[r²SCAN molecular dynamics] Si2N2O, recoiling N atom, sinoite structure, axes c < b < a, bonded to 3 Si, 200-atom cell at 0 K, kicked about 3° off [100], 59° from pointing at a bonded neighbour, on a line that passes 1.1 Å from the O atom 2.5 Å ahead (remark: not checked against measurements): total formation energy of the relaxed defects left by a recoil of 18.8 eV = 10.40 eV, total formation energy of the relaxed defects left by a recoil of 20.6 eV = 10.40 eV
[HSE06 on r²SCAN geometries] gallium(III) nitride [P6_3mc], primary knock-on gallium atom, wurtzite phase, primary knock-on atom with 4 N nearest neighbors, 192-atom simulation cell, T = 0 K, initial velocity along [0.91 -0.22 -0.69 -1], 48° from the vector to a nearest neighbor, aimed 0.9 Å wide of the N atom 4.5 Å ahead, one 29.7 eV recoil event (remark: not checked against measurements): total formation energy of the relaxed residual defects = 11.37 eV
[DFT (r2SCAN)] aluminium arsenide [F-43m], primary knock-on arsenic atom, one 17.2 eV recoil event along [0.75 0.4 1] in a 144-atom cell at 0 K, 4-fold coordinated by Al, launched 54° from the vector to a bonded neighbour, initial line of flight passing 1.4 Å from the As atom 3.8 Å ahead (remark: not checked against measurements): total formation energy of the relaxed residual defects = 7.93 eV
[DFT (r2SCAN)] hafnium dioxide, primary knock-on oxygen atom, 192-atom monoclinic baddeleyite cell at 0 K, a < b < c setting, β = 99°, one event with 27.1 eV transferred to an atom bound to 3 Hf, knocked approximately 3° away from [100] and 34° away from a bonded neighbour, with the O atom 2.8 Å ahead lying 1.1 Å off the initial line of flight (remark: not checked against measurements): total formation energy of the relaxed residual defects = 4.92 eV
[HSE06 on r²SCAN geometries] MoS2, recoiling S atom, 2H polytype, bonded to 3 Mo, 150-atom cell at 0 K, at r2SCAN+rVV10's lattice, kicked about 3° off [10-10], 65° from pointing at a bonded neighbour, on a line that passes 1.4 Å from the Mo atom 3.7 Å ahead, one trajectory after a recoil of 15.7 eV (remark: not checked against measurements): total formation energy of the relaxed residual defects = 6.06 eV
[PBEsol on r²SCAN geometries] AlF3, recoiling F atom, α-AlF3 structure, bonded to 2 Al, 176-atom cell at 0 K, kicked along [0.86 0.14 -1 0.32], 29° from pointing at a bonded neighbour, on a line that passes 0.9 Å from the Al atom 1.6 Å ahead, one trajectory after a recoil of 29.7 eV (remark: not checked against measurements): total formation energy of the relaxed residual defects = 5.23 eV
[HSE06 on r²SCAN geometries] gallium(III) antimonide [F-43m], primary knock-on gallium atom, PKA bonded to 4 Sb, 144-atom supercell, T = 0 K, recoil about 3° off [111] and 3° from the direction to a bonded neighbor, impact parameter 0.1 Å with the Sb atom 2.6 Å ahead, single trajectory at a PKA energy of 14.3 eV (remark: not checked against measurements): total formation energy of the relaxed residual defects = 4.66 eV